Simulation summary

- BaRh3B2 (space group P6/mmm): r2SCAN meta-GGA 400–700 nm absorption cross section per volume of a sphere in water in the small-particle limit 16 μm²/μm³, 700–1350 nm absorption cross section per volume of a sphere in water in the small-particle limit 5.3 μm²/μm³
- Rb8Tl11 (space group R-3c): r2SCAN meta-GGA ΔHf -0.20 eV per atom
- FeNi4 (space group Immm): r2SCAN meta-GGA first-neighbor distance r(Ni–Ni) 2.45 Å, first-neighbor distance r(Fe–Fe) 2.48 Å
- Tl2PbTe2 (space group R-3m): r²SCAN+rVV10 energy offset between the first and second valence bands 0.81 eV
- C24H34O6 (space group C2): r²SCAN+rVV10 conduction-band density-of-states effective mass 5.7 m_0, Nc at 300 K 3.4e+20 cm⁻³, energy separation between the two lowest conduction bands 0.02 eV, effective mass of holes 35 m_0, DOS effective mass m*_DOS (holes) 17 m_0, Nv at 300 K 1.8e+21 cm⁻³
- CaTi2IrO8 (space group Cmmm): r²SCAN shifted to the HSE06 gap refractive index in the long-wavelength limit 3.16, ε∞ 9.97, refractive index at a wavelength of 589 nm 3.26, zero-frequency electronic birefringence Δn(0) 0.870, Δn(589 nm) 1.386, photon energy at which the direct absorption coefficient reaches 1 μm⁻¹ 1.39 eV
- chromium(III) selenide (Cr2Se3) (space group P-31c): r2SCAN meta-GGA electric field gradient Vzz at Se 7.56 ×10²¹ V/m², η of the EFG at Se 0.22
- TlMn3S5 (space group P-1): r2SCAN meta-GGA DOS at EF with SOC 0.13 per eV per atom
- Ti2TaNb (space group F-43m): r2SCAN meta-GGA minimum titanium–niobium bond distance d_min 2.84 Å, minimum titanium–tantalum bond distance d_min 2.84 Å
- La4ScAg (space group P4/mmm): r2SCAN meta-GGA 400–700 nm absorption cross section per volume of a sphere in water in the small-particle limit 19 μm²/μm³, 700–1350 nm absorption cross section per volume of a sphere in water in the small-particle limit 4.1 μm²/μm³
- Ca2Ni4SbAs3 (space group P-4m2): r2SCAN meta-GGA imaginary part of the dielectric constant due to interband transitions at 3 eV 8.7, imaginary part of the dielectric constant due to interband transitions at 5 eV 7.4
- MgCoGa (space group Imma): r2SCAN meta-GGA Re(ε) at 633 nm -5.2, imaginary part of the dielectric function at 633 nm 21
- K3Er3ZrS8 (space group R-3m): r²SCAN+rVV10 absolute value of the nuclear quadrupole coupling constant of zirconium 4.83 MHz, max. NQR freq. (Zr) 1.45 MHz
- Ta2Ni9Au (space group P4/mmm): r2SCAN meta-GGA minimum tantalum–nickel bond distance d_min 2.49 Å, first-neighbor distance r(Ni–Ni) 2.54 Å, minimum nickel–gold bond distance d_min 2.57 Å
- RbSrCeCl6 (space group P-31c): r²SCAN+U minimum cerium–chlorine bond distance d_min 2.78 Å, minimum strontium–chlorine bond distance d_min 2.90 Å, minimum rubidium–chlorine bond distance d_min 3.32 Å
- Rb2UZrO6 (space group Fm-3m): HSE06 hybrid DFT computed direct band gap 3.77 eV, bandgap calculated with spin–orbit coupling (SOC) 3.45 eV, computed smallest direct gap including spin–orbit coupling (SOC) 3.52 eV